Computed values

crystal & system & functional & remark & result \\
\hline
ferroelectric LN & lithium-site yttrium (YLi) & DFT-r2SCAN & - & net atomic charge of Y from Bader analysis, defect charge state +2 2.23 e \\
fluorine-terminated bixbyite-type Y$_2$O$_3$(111) with a F surface density of 3.1 nm⁻² & top Y atom (originally bonded to 3 O and 3 F) carrying 1 hfac (the surface has 1 F fewer), 1.94 nm² surface cell & r2SCAN+rVV10 & a state may be metastable & Bader charge on Y 2.23 e; total Bader charge of the ligands -0.93 e; outward shift of the Y atom 0.01 Å; minimum Y-surface bond length 2.16 Å; residual coordination number of the Y atom to the surface 5 \\
alpha-arsenic(III) telluride & arsenic-site yttrium (YAs), 4i Wyckoff site, 3 Te neighbours, mean distance 2.67 Å & r2SCAN+rVV10 & - & net atomic charge of Y from Bader analysis, defect charge state 0 1.78 e \\
t-hafnium dioxide & hafnium-site yttrium (YHf) & DFT-r2SCAN & - & net atomic charge of Y from Bader analysis, defect charge state -1 2.25 e \\
zincblende indium(III) arsenide & indium-site yttrium (YIn) & r2SCAN+rVV10 & - & net atomic charge of Y from Bader analysis, defect charge state 0 1.81 e \\
wurtzite cadmium(II) sulfide & cadmium-site yttrium (YCd) & r2SCAN+rVV10 & - & net atomic charge of Y from Bader analysis, defect charge state +1 2.02 e \\
CuAu-I GaAlAs$_2$ & aluminum-site yttrium (YAl), ordered alloy & DFT-r2SCAN & - & net atomic charge of Y from Bader analysis, defect charge state 0 1.79 e \\
tetragonal magnesium fluoride & magnesium-site yttrium (YMg) & DFT-r2SCAN & - & net atomic charge of Y from Bader analysis, defect charge state +1 2.41 e \\